Calculated properties

Al₂GeS in #122
functional: HSE06 hybrid DFT
remark: without LO-TO splitting
highest optical phonon frequency at Γ: 402 cm^-1

LiCdAs in #186
functional: PET-MAD-S 1.6 (machine-learned potential)
remark: without LO-TO splitting
highest optical phonon frequency at Γ: 292 cm^-1

NbMo2Se2Te4 in P3m1
functional: rVV10
remark: without LO-TO splitting
highest optical phonon frequency at Γ: 271 cm^-1

MgC2 in P42/mnm, +1.6% biaxial strain in the (110) plane
functional: r2SCAN meta-GGA
remark: without LO-TO splitting
highest optical phonon frequency at Γ: 1983 cm^-1

Ge₉C in #160, +1.6% uniaxial strain along [0001]
functional: r2SCAN meta-GGA
remark: without LO-TO splitting
highest optical phonon frequency at Γ: 622 cm^-1

InSnCu₄ in #216
functional: MACE-MPA-0 (machine-learned potential)
remark: without LO-TO splitting
highest optical phonon frequency at Γ: 245 cm^-1

Zn₂HfO₄ in #227
functional: PET-MAD-S 1.6 (machine-learned potential)
remark: without LO-TO splitting
highest optical phonon frequency at Γ: 764 cm^-1

Na2AsPS4 in P1, +2% uniaxial strain along [001], other dimensions held
functional: GGA-PBEsol
remark: without LO-TO splitting
highest optical phonon frequency at Γ: 500 cm^-1

SnSe₂ in #166, at 4.5 GPa
functional: rVV10
remark: without LO-TO splitting
highest optical phonon frequency at Γ: 230 cm^-1

HfTiGe₂O₈ in #82, at 8 GPa
functional: GGA-PBEsol
remark: without LO-TO splitting
highest optical phonon frequency at Γ: 809 cm^-1

NiCu₂ in #139, on the lattice of NiAu2
functional: r2SCAN meta-GGA
remark: without LO-TO splitting
highest optical phonon frequency at Γ: 145 cm^-1

AuAlS₂ in #122
functional: WC
remark: without LO-TO splitting
highest optical phonon frequency at Γ: 439 cm^-1

WRu₃ in #194
functional: SevenNet-l3i5 (machine-learned potential)
remark: without LO-TO splitting
highest optical phonon frequency at Γ: 219 cm^-1

Sn₂Pb₂S₂TeSe in #6, -1.2% uniaxial strain along [100]
functional: r²SCAN+rVV10
remark: without LO-TO splitting
highest optical phonon frequency at Γ: 267 cm^-1

YCd₂ in #191
functional: HSE06 hybrid DFT
remark: without LO-TO splitting
highest optical phonon frequency at Γ: 154 cm^-1

Mg4ZnGa in I422
functional: HSE06 hybrid DFT
remark: without LO-TO splitting
highest optical phonon frequency at Γ: 239 cm^-1